DFT results

DFT-r2SCAN predicts that orthorhombic CdMgSSe (space group #25) has a lowest optical phonon at the zone centre (negative if imaginary) of 66.85 cm⁻¹, a mean electronic relative permittivity of 4.857 and a long-wavelength refractive index (mean over directions) of 2.204.
GFN1-xTB (tight binding) gives monoclinic GaAl6NAs6 (space group #8) a lowest optical phonon at the zone centre (negative if imaginary) of 46.69 cm⁻¹.
PET-OMAD-S+D3(BJ) (machine-learned potential) predicts that orthorhombic InAlPSb (space group #25) (under uniaxial strain of -3% in the [001] direction, other dimensions fixed) has a lowest optical phonon at the zone centre (negative if imaginary) of 50.07 cm⁻¹.
DFT-PBEsol predicts that rhombohedral Sc2GaAlO6 (space group #146) has a lowest optical phonon at the zone centre (negative if imaginary) of 196.2 cm⁻¹ and a mean electronic relative permittivity of 4.414.
bond-order (force field) predicts that rhombohedral Cd2SeTe (space group #160) (+2.4% (0001) biaxial strain, out-of-plane dimension fixed) has a lowest optical phonon at the zone centre (negative if imaginary) of 56.08 cm⁻¹.
DFT-PBE predicts that GaAl2PAs2 (space group P3m1) (+0.75% biaxial strain in the (0001) plane) has a lowest optical phonon at the zone centre (negative if imaginary) of 67.95 cm⁻¹.
PBE+D3(BJ) gives tetragonal K2CaH2I2 (space group #123) a lowest optical phonon at the zone centre (negative if imaginary) of 32.18 cm⁻¹.
optB86b-vdW gives cubic LiAl (space group #227) (with the lattice vectors of LiIn) a lowest optical phonon at the zone centre (negative if imaginary) of 180.5 cm⁻¹.
PET-OMat-S (machine-learned potential) gives monoclinic IrCoNi2Si4 (space group #6) a lowest optical phonon at the zone centre (negative if imaginary) of 123.7 cm⁻¹.
GFN1-xTB (tight binding) predicts that tetragonal PtS (biaxially strained by -1% in the (001) plane) (remark: doubtful: it relaxed to a cell whose proportions differ from the given one's by over 8%) has a lowest optical phonon at the zone centre (negative if imaginary) of 75.67 cm⁻¹.
SevenNet-l3i5+D3(BJ) (machine-learned potential) predicts that a sheet of ZrSSe (+1% biaxial strain in its plane) has a lowest optical phonon at the zone centre (negative if imaginary) of 119.8 cm⁻¹.
Vashishta (force field) gives zinc-blende InP (under uniaxial strain of -1% in the [110] direction) a lowest optical phonon at the zone centre (negative if imaginary) of 322.1 cm⁻¹.
DFT-r2SCAN predicts that hexagonal SnGe (space group #194) has a lowest optical phonon at the zone centre (negative if imaginary) of 65.12 cm⁻¹.
PET-OMat-S (machine-learned potential) gives orthorhombic Mn2Fe3Pt3 (space group #25) a lowest optical phonon at the zone centre (negative if imaginary) of 77.02 cm⁻¹.
GFN1-xTB (tight binding) gives tetragonal GeSi5 (space group #119) (biaxially strained by -0.75% in the (001) plane) a lowest optical phonon at the zone centre (negative if imaginary) of 94.78 cm⁻¹.
MACE-MPA-0 (machine-learned potential) gives Ti7IrSi8 (space group Pm) a lowest optical phonon at the zone centre (negative if imaginary) of 62.94 cm⁻¹.
DFT-PBE gives rhombohedral Mg3ZnO4 (space group #166) (under uniaxial strain of +0.5% in the [11-20] direction) a lowest optical phonon at the zone centre (negative if imaginary) of 111.3 cm⁻¹.
MACE-MPA-0 (machine-learned potential) predicts that MgAl2 (space group Fd-3m) (-0.75% biaxial strain in the (001) plane) has a lowest optical phonon at the zone centre (negative if imaginary) of 112.0 cm⁻¹.
DFT-PBE predicts that tetragonal YCoGa5 (space group #123) (under an applied pressure of 6 GPa) has a lowest optical phonon at the zone centre (negative if imaginary) of 90.64 cm⁻¹.
PET-MAD-S 1.6+D3(BJ) (machine-learned potential) gives rhombohedral Al2O3 (space group #160) (under uniaxial strain of +2.4% in the [0001] direction, other dimensions fixed) a lowest optical phonon at the zone centre (negative if imaginary) of 222.8 cm⁻¹.
GFN1-xTB (tight binding) predicts that monoclinic HfGeSi4N8 (space group #6) has a lowest optical phonon at the zone centre (negative if imaginary) of 53.20 cm⁻¹.
PET-MAD-S 1.6 (machine-learned potential) gives SbBP2 (space group P3m1) a lowest optical phonon at the zone centre (negative if imaginary) of 71.06 cm⁻¹.
CHGNet 0.3.0 (machine-learned potential) gives rhombohedral PbFe2TiO6 (space group #146) a lowest optical phonon at the zone centre (negative if imaginary) of 78.20 cm⁻¹.
r2SCAN+rVV10 gives tetragonal LaOBiS2 (space group #129) (under uniaxial strain of -0.75% in the [110] direction) a lowest optical phonon at the zone centre (negative if imaginary) of -79.11 cm⁻¹.